Calculated properties

| Compound | Space group | System | Method | Result |
|---|---|---|---|---|
| HfZrS3Se | P3m1 | - | r2SCAN+rVV10 | elastic stiffness coefficient c13 8.95 GPa; elastic stiffness coefficient c33 37.45 GPa; elastic stiffness coefficient c44 10.37 GPa; ν (Hill average) 0.221 |
| BaAlSn | P-6m2 | on the lattice of BaAlGe | PBEsol | elastic stiffness coefficient c13 37.95 GPa; elastic stiffness coefficient c33 84.27 GPa; elastic stiffness coefficient c44 41.15 GPa; ν (Hill average) 0.270; vL (polycrystal) 4.700 km s⁻¹; isotropic aggregate VS 2.639 km s⁻¹ |
| TlKCl2 | P-3m1 | - | PBE | elastic stiffness coefficient c13 16.80 GPa; elastic stiffness coefficient c33 41.37 GPa; elastic stiffness coefficient c44 11.77 GPa; ν (Hill average) 0.335; vL (polycrystal) 2.856 km s⁻¹; isotropic aggregate VS 1.424 km s⁻¹ |
| Al2AsSb | R3m | - | LDA | elastic stiffness coefficient c13 32.60 GPa; elastic stiffness coefficient c33 127.8 GPa; elastic stiffness coefficient c44 32.24 GPa |
| Al2LaYO6 | P-3m1 | - | PBE | elastic stiffness coefficient c13 136.7 GPa; elastic stiffness coefficient c33 256.0 GPa; elastic stiffness coefficient c44 112.7 GPa; ν (Hill average) 0.337; vL (polycrystal) 6.904 km s⁻¹; isotropic aggregate VS 3.422 km s⁻¹ |
| ordered ZnS0.25Se0.5Te0.25 | P3m1 | - | PBE | elastic stiffness coefficient c13 30.41 GPa; elastic stiffness coefficient c33 108.0 GPa; elastic stiffness coefficient c44 21.50 GPa; ν (Hill average) 0.295; vL (polycrystal) 4.217 km s⁻¹; isotropic aggregate VS 2.273 km s⁻¹ |
| B2CS | R3m | - | PBEsol | elastic stiffness coefficient c13 87.96 GPa; elastic stiffness coefficient c33 117.4 GPa; elastic stiffness coefficient c44 157.6 GPa |
| PbSi4C5 | I-4 | - | PBEsol | elastic stiffness coefficient c13 123.5 GPa; elastic stiffness coefficient c33 337.4 GPa; elastic stiffness coefficient c44 196.2 GPa; ν (Hill average) 0.189; vL (polycrystal) 8.520 km s⁻¹; isotropic aggregate VS 5.275 km s⁻¹ |
| ZnPbTe2 | R-3m | - | PBEsol | elastic stiffness coefficient c13 41.36 GPa; elastic stiffness coefficient c33 82.36 GPa; elastic stiffness coefficient c44 23.52 GPa; ν (Hill average) 0.337; vL (polycrystal) 3.139 km s⁻¹; isotropic aggregate VS 1.557 km s⁻¹ |
| ordered Ga0.25Al0.75As0.75P0.25 | R3m | - | PBEsol | elastic stiffness coefficient c13 38.78 GPa; elastic stiffness coefficient c33 147.1 GPa; elastic stiffness coefficient c44 36.93 GPa; ν (Hill average) 0.265; HV (empirical estimate) 6.336 GPa; vL (polycrystal) 5.876 km s⁻¹ |
| AlRhRuTa | P4mm | - | PBEsol | elastic stiffness coefficient c13 201.1 GPa; elastic stiffness coefficient c33 308.0 GPa; elastic stiffness coefficient c44 113.0 GPa; direction-averaged Drude plasma frequency 4.954 eV; Drude plasma frequency for light polarized in the basal plane 4.841 eV; ωp ∥ c 5.174 eV |
| ZrPbO2Se | P4/mmm | - | LDA | elastic stiffness coefficient c13 28.84 GPa; elastic stiffness coefficient c33 172.5 GPa; elastic stiffness coefficient c44 22.16 GPa; ν (Hill average) 0.295; vL (polycrystal) 5.107 km s⁻¹; isotropic aggregate VS 2.756 km s⁻¹ |
| GaY2N3 | I4/mmm | - | WC | elastic stiffness coefficient c13 106.2 GPa; elastic stiffness coefficient c33 293.6 GPa; elastic stiffness coefficient c44 105.3 GPa; ν (Hill average) 0.229; vL (polycrystal) 7.074 km s⁻¹; isotropic aggregate VS 4.194 km s⁻¹ |
| K3BrI2 | P4/mmm | - | PBEsol | elastic stiffness coefficient c13 4.70 GPa; elastic stiffness coefficient c33 37.58 GPa; elastic stiffness coefficient c44 3.07 GPa |
| zinc indium sulfide (ZnIn2S4) | I-4 | - | PBE+D3 | elastic stiffness coefficient c13 31.13 GPa; elastic stiffness coefficient c33 57.23 GPa; elastic stiffness coefficient c44 29.96 GPa; ν (Hill average) 0.278; vL (polycrystal) 4.043 km s⁻¹; isotropic aggregate VS 2.241 km s⁻¹ |
| Zr2RhAuSn2 | R3m | - | PBEsol | elastic stiffness coefficient c13 88.62 GPa; elastic stiffness coefficient c33 222.6 GPa; elastic stiffness coefficient c44 58.16 GPa; ν (Hill average) 0.302; vL (polycrystal) 4.787 km s⁻¹; isotropic aggregate VS 2.549 km s⁻¹ |
| Zn2Na | P6/mmm | - | revPBE | elastic stiffness coefficient c13 25.27 GPa; elastic stiffness coefficient c33 45.15 GPa; elastic stiffness coefficient c44 22.46 GPa; ν (Hill average) 0.237; vL (polycrystal) 3.963 km s⁻¹; isotropic aggregate VS 2.326 km s⁻¹ |
| Sc2Ba3O6 | I4/mmm | - | PBEsol | elastic stiffness coefficient c13 63.15 GPa; elastic stiffness coefficient c33 164.9 GPa; elastic stiffness coefficient c44 42.68 GPa; ν (Hill average) 0.299; vL (polycrystal) 5.499 km s⁻¹; isotropic aggregate VS 2.946 km s⁻¹ |
| ordered W0.5Mo0.5O2 | P-6m2 | - | optB88-vdW | elastic stiffness coefficient c13 21.77 GPa; elastic stiffness coefficient c33 80.71 GPa; elastic stiffness coefficient c44 16.67 GPa |
| Ga2AlP2As | P3m1 | - | PBE | elastic stiffness coefficient c13 33.74 GPa; elastic stiffness coefficient c33 152.3 GPa; elastic stiffness coefficient c44 40.92 GPa |
| BiMgLi2 | P4/mmm | - | PBE | elastic stiffness coefficient c13 13.27 GPa; elastic stiffness coefficient c33 51.95 GPa; elastic stiffness coefficient c44 21.72 GPa; ν (Hill average) 0.189; vL (polycrystal) 3.617 km s⁻¹; isotropic aggregate VS 2.241 km s⁻¹ |
| Ag3Cl2Br | I4/mmm | - | GFN1-xTB (tight binding) | elastic stiffness coefficient c13 40.38 GPa; elastic stiffness coefficient c33 96.60 GPa; elastic stiffness coefficient c44 0.57 GPa; ν (Hill average) 0.446; vL (polycrystal) 3.418 km s⁻¹; isotropic aggregate VS 1.066 km s⁻¹ |
| HfTaC2 | P4/mmm | - | PBEsol | elastic stiffness coefficient c13 125.1 GPa; elastic stiffness coefficient c33 657.1 GPa; elastic stiffness coefficient c44 189.4 GPa; ν (Hill average) 0.210; vL (polycrystal) 6.524 km s⁻¹; isotropic aggregate VS 3.952 km s⁻¹ |
| InSc4N5 | R-3m | - | PBE | elastic stiffness coefficient c13 88.50 GPa; elastic stiffness coefficient c33 387.1 GPa; elastic stiffness coefficient c44 109.1 GPa; ν (Hill average) 0.225; vL (polycrystal) 8.408 km s⁻¹; isotropic aggregate VS 5.008 km s⁻¹ |
| Al3PAs2 | P3m1 | - | PBE | elastic stiffness coefficient c13 35.73 GPa; elastic stiffness coefficient c33 144.5 GPa; elastic stiffness coefficient c44 37.28 GPa; ν (Hill average) 0.255; HV (empirical estimate) 6.372 GPa; vL (polycrystal) 6.327 km s⁻¹ |
| GeSi13 | R3 | - | GFN1-xTB (tight binding) | elastic stiffness coefficient c13 44.89 GPa; elastic stiffness coefficient c33 157.4 GPa; elastic stiffness coefficient c44 41.24 GPa; ν (Hill average) 0.266; HV (empirical estimate) 6.915 GPa; vL (polycrystal) 7.829 km s⁻¹ |
| InGaS2 | P-6m2 | - | vdW-DF-cx | elastic stiffness coefficient c13 15.24 GPa; elastic stiffness coefficient c33 45.44 GPa; elastic stiffness coefficient c44 12.31 GPa; ν (Hill average) 0.262 |
| B2NP | P-4m2 | - | LDA | elastic stiffness coefficient c13 124.0 GPa; elastic stiffness coefficient c33 524.0 GPa; elastic stiffness coefficient c44 258.1 GPa; ν (Hill average) 0.148; HV (empirical estimate) 33.58 GPa; vL (polycrystal) 12.83 km s⁻¹ |
| ordered Ti0.5Zr0.5C | P4/mmm | - | PBEsol | elastic stiffness coefficient c13 107.8 GPa; elastic stiffness coefficient c33 518.5 GPa; elastic stiffness coefficient c44 161.2 GPa; ν (Hill average) 0.210; vL (polycrystal) 8.953 km s⁻¹; isotropic aggregate VS 5.422 km s⁻¹ |
| CdPd | P-6m2 | - | PBE | elastic stiffness coefficient c13 92.33 GPa; elastic stiffness coefficient c33 201.6 GPa; elastic stiffness coefficient c44 44.41 GPa; ν (Hill average) 0.366; vL (polycrystal) 3.737 km s⁻¹; isotropic aggregate VS 1.716 km s⁻¹ |
| WHfN2 | P-6m2 | - | vdW-DF-cx | elastic stiffness coefficient c13 209.5 GPa; elastic stiffness coefficient c33 460.2 GPa; elastic stiffness coefficient c44 163.0 GPa; ν (Hill average) 0.277; vL (polycrystal) 5.960 km s⁻¹; isotropic aggregate VS 3.312 km s⁻¹ |
| Ga2InYO6 | P-3m1 | - | r2SCAN | elastic stiffness coefficient c13 148.7 GPa; elastic stiffness coefficient c33 274.7 GPa; elastic stiffness coefficient c44 106.9 GPa; ν (Hill average) 0.315; vL (polycrystal) 6.942 km s⁻¹; isotropic aggregate VS 3.606 km s⁻¹ |